Computed values

ZrGeTe3 (Pnma), (001)-oriented surface / r2SCAN / ionization energy: 4.73 eV
Na4UO5 (I4/m), (110)-oriented surface / r2SCAN+rVV10 / ionization energy: 4.47 eV
double perovskite Gd2ZnTiO6, (111)-oriented surface / r2SCAN / ionization energy: 6.28 eV
Ca2ZrO4 (Pbam), (111)-oriented surface / r2SCAN / ionization energy: 5.04 eV
TlLaTe2 (R-3m), (0001)-oriented surface / r2SCAN+rVV10 / ionization energy: 4.33 eV
Sr6MgSn(BO3)6 (R-3), (3-2-12)-oriented surface / r2SCAN / ionization energy: 5.82 eV
CaInBr3 (Cmcm), (010)-oriented surface / r2SCAN / ionization energy: 6.05 eV
Dy2GeO5 (C2/c), (20-1) surface / r2SCAN+rVV10 (remark: 4f levels left out) / ionization energy: 6.64 eV
Ba2La2O5 (Pbam), (100)-oriented surface / r2SCAN / ionization energy: 3.89 eV
CsIOF4 (Pnma), (001)-oriented surface / r2SCAN+rVV10 / ionization energy: 7.81 eV
ordered Mg0.5Cd0.5SnP2 (I-4), (100)-oriented surface / r2SCAN+rVV10 / ionization energy: 5.18 eV
ordered Ba1.5Sr0.5ZnWO6 (R3m), (11-20)-oriented surface / r2SCAN / ionization energy: 5.80 eV